Simulation summary

Q: What does MACE-MPA-0 (machine-learned potential) give for ThP₂C [R3̄m, #166] (remark: doubtful: the cell is unstable against strain in DFT)?
A: The stiffness matrix element C11 is 129.7 GPa, the stiffness matrix element C12 is 161.9 GPa, the stiffness matrix element C13 is 61.51 GPa, the stiffness matrix element C33 is 146.3 GPa and the stiffness matrix element C44 is -10.74 GPa.

Q: What does vdW-DF-cx give for Li₃La [Fm3̄m, #225] (remark: without LO-TO splitting)?
A: The highest Γ-point phonon frequency is 295 cm⁻¹.

Q: What does LDA give for KTlTeCl₆ [P4/nmm, #129]?
A: The cell volume per atom is 25.9 Å3/atom.

Q: What does r2SCAN give for BaCaAsI [Pmm2, #25]?
A: The cell volume per atom is 48.0 Å3/atom.

Task: estimate the optB86b-vdW result for Pt₂Pd₃Ge₂Si₃ [P3m1, #156].
Answer: density of states N(E) averaged over approximately E_F ± 0.2 eV 0.406 states/eV per atom

Task: estimate the GLLB-SC result for Hf₃Ge₃N₈ [R3, #146] (remark: doubtful).
Answer: hole effective mass m_h* harmonically averaged over directions 1.374 mₑ

Q: What does PBEsol give for MoRu₂Co₃ [P3m1, #156]?
A: The E_f is 0.17 eV atom⁻¹.

Task: estimate the PBEsol result for InLaNb₂O₇ [I4̄m2, #119].
Answer: E_f -2.65 eV atom⁻¹

Task: estimate the PBEsol result for ZrTaNb₂N₄ [P6̄m2, #187] (-1.5% uniaxial strain along [0001]).
Answer: cell volume per atom 10.6 Å3/atom

Q: What does PBE give for a sheet of P2Se3 (+2% uniaxial strain in its plane, at right angles to a shortest lattice vector, other dimensions held)?
A: The ionization energy is 5.42 eV.

Task: estimate the PBEsol result for MnP-type FeP [Pnma, #62] (+4.5% shear strain between [100] and [001]).
Answer: net magnetic moment μ 0.00 μB/atom

Q: What does PBE give for B2 ErZn [Pm3̄m, #221]?
A: The calculated band gap E_g is 0.00 eV.